DFT results

When a Sn atom (bonded to 4 N) of intact adsorbed Sn(NMe2)4 on α-cristobalite SiO2(101) with 4.9 F per nm² (coverage 0.61 per nm²) is calculated with r2SCAN on r2SCAN+rVV10 geometries, the ground-state q_Bader(Sn) is 2.06 e, the QTAIM charge of Sn in the presence of the core hole, including the hole's charge is 2.25 e and the number of electrons gained by the adsorbate on core-hole formation from Bader analysis, which overestimates the charge transfer is 0.08.